ordered Pt2Ge0.25Si0.75 in P2/m, No. 10, biaxially strained by +0.5% in the (001) plane by PBE -> volume 16.2 Å³/atom
NaSr2SiI in P4mm by PBEsol -> volume 42.0 Å³/atom
lanthanum aluminum carbide La3AlC in Pm-3m, No. 221, biaxially strained by -1.5% in the (001) plane by PET-MAD-S 1.6 (machine-learned potential) -> volume 27.1 Å³/atom
cadmium germanium nitride in P3m1, No. 156 by MACE-MPA-0 (machine-learned potential) -> volume 14.0 Å³/atom